Computed values

crystal; symmetry; functional; bulk elastic modulus [GPa]
SrB2S4; P21/c, No. 14; r2SCAN meta-GGA; 51
YHf5; P-62m; r2SCAN meta-GGA; 93
YInBi2; P4/mmm; r2SCAN+rVV10; 52
TaCoGa5; P4/mmm, No. 123; r2SCAN meta-GGA; 137